DFT results

luzonite Ga3AlAs4 (P-43m), Cu on Al's site, an ordered alloy by r2SCAN -> d_min(Cu–As), q = -1 2.38 Å, copper displacement from the lattice site in the -1 charge state 0.01 Å, d_min(Cu–As), q = -2 2.35 Å, copper displacement from the lattice site in the -2 charge state 0.01 Å